Computed values

ZrPtSi in #216, -1% biaxial strain in the (001) plane / TASK / calculated Eg: 1.60 eV